| crystal | space group | case | method | density of states within about 0.4 eV of the Fermi energy [states/eV per atom] |
|---|---|---|---|---|
| Mg2IrZn2 | C2/c | Au substituting for Zn, 1 in 12 | HSE06 | 0.271 |
| tetragonal Zr$_{4}$MnRh$_{3}$ | P4/mmm | - | GGA-PBEsol | 0.776 |
| cubic Ba$_{3}$InO | Pm$\bar{3}$m | $\mathrm{N_{O}}$ center, 25% N | HISS | 0.696 |
| tetragonal Ta$_{6}$VMo$_{5}$C$_{2}$N$_{6}$ | P4mm | middle pair | HISS | 0.342 |